First-principles data

When an O atom (bonded to 3 In and 1 Zn; 3.02 Å from the defect) at an O vacancy (charge +2; the missing O was bonded to 2 In and 2 Ga; nearest metals In at 2.2 Å, In at 2.5 Å, Ga at 2.5 Å, Ga at 2.6 Å and In at 3.0 Å) in amorphous phase of In-Ga-Zn-O with 2:1:1 cation stoichiometry is calculated with HSE06 on r2SCAN geometries (remark: such values missed their lab check; a learned potential made the glass; includes a lasting rearrangement of the glass), the quadrupole coupling C_Q of ¹⁷O is -2.65 MHz.
When an O atom (bonded to 1 In, 1 Ga and 1 Zn; 3.41 Å from the defect) at an O vacancy (charge 0; the missing O was bonded to 1 In and 2 Zn; nearest metals In at 1.8 Å, Zn at 1.8 Å, Zn at 2.2 Å, Zn at 2.8 Å and In at 3.4 Å) in amorphous In-Ga-Zn oxide (In:Ga:Zn = 1:1:2) is calculated with LAK on r2SCAN geometries (remark: such values missed their lab check; a learned potential made the glass), the quadrupole coupling C_Q of ¹⁷O is 3.34 MHz.
When an O atom (bonded to 1 Ga and 3 Zn; 3.15 Å from the defect) at an O vacancy (charge 0; the missing O was bonded to 1 Ga and 3 Zn; nearest metals Zn at 1.5 Å, Ga at 1.5 Å, Zn at 2.0 Å, Zn at 2.3 Å and Zn at 3.4 Å) in amorphous In-Ga-Zn oxide (In:Ga:Zn = 1:3:6) is calculated with HSE06 on r2SCAN geometries (remark: such values missed their lab check; a learned potential made the glass), the quadrupole coupling C_Q of ¹⁷O is -3.28 MHz.
When an O atom (bonded to 4 In at 2.21 to 2.23 Å) in amorphous phase of In-Ga-Zn-O with 10:1:1 cation stoichiometry (quenched, defect-free, sample ID 4) is calculated with HSE06 on r2SCAN geometries (remark: such values missed their lab check; a learned potential made the glass), the quadrupole coupling C_Q of ¹⁷O is 2.69 MHz.
When an O atom (bonded to 1 In and 3 Zn; 2.80 Å from the defect) at an O vacancy holding one H (charge +1; as H on metal; the missing O was bonded to 1 In, 1 Ga and 1 Zn; nearest metals In at 1.7 Å, Ga at 2.1 Å, Zn at 2.2 Å, Zn at 2.8 Å and Ga at 3.0 Å) in amorphous InGaZnO₄ generated with a cooling rate of 3 K/ps is calculated with DFT-r2SCAN (remark: such values missed their lab check; a learned potential made the glass), the quadrupole coupling C_Q of ¹⁷O is -2.95 MHz and the field-gradient asymmetry η is 0.50.
When an O atom (bonded to 2 In and 2 Zn; 3.21 Å from the defect) at an O vacancy holding two H (charge 0; as two H on metals; the missing O was bonded to 3 In and 1 Zn; nearest metals In at 1.9 Å, In at 2.5 Å, In at 2.5 Å, Zn at 2.6 Å and In at 3.6 Å) in amorphous phase of In-Ga-Zn-O with 5:1:3 cation stoichiometry is calculated with HSE06 on r2SCAN geometries (remark: such values missed their lab check; a learned potential made the glass), the quadrupole coupling C_Q of ¹⁷O is 1.86 MHz.
When an O atom (bonded to 2 In and 1 Zn; 3.90 Å from the defect) at interstitial H (charge -1; as a hydroxyl; nearest metals In at 2.5 Å, Zn at 2.6 Å, In at 2.7 Å, In at 2.9 Å and In at 2.9 Å) in a-In-Zn-O (cation ratio In:Zn = 2:1) is calculated with HSE06 on r2SCAN geometries (remark: such values missed their lab check; a learned potential made the glass; it may ionize in a larger cell; metals trap two of the electrons, and in HSE06 such forms are almost never as stable as charge +1; includes a lasting rearrangement of the glass), the quadrupole coupling C_Q of ¹⁷O is 5.63 MHz.
We ran LAK on r2SCAN geometries on an O atom (bonded to 2 Ga and 1 Zn; 2.87 Å from the defect) at an O vacancy holding one H (charge +1; as H on metal; the missing O was bonded to 1 In, 1 Ga and 2 Zn; nearest metals Ga at 1.7 Å, Zn at 2.1 Å, Zn at 2.3 Å, In at 2.8 Å and Ga at 3.5 Å) in amorphous phase of In-Ga-Zn-O with 1:3:2 cation stoichiometry (remark: such values missed their lab check; a learned potential made the glass) and found that its quadrupole coupling C_Q of ¹⁷O is 3.79 MHz.